Calculated properties

compound & space group & system & functional & remark & γ_surf [J/m²] \\
\hline
SnZn2As3 & #9 & (0 1 0) surface plane, film 18.3 angstroms in thickness & HSE06 & doubtful: it includes the strain energy of another functional's geometry & 0.66 \\
Y4PdZn2Al & R-3m & (10-10) surface, 7.2 Å film & PET-OMat-S (machine-learned potential) & - & 1.07 \\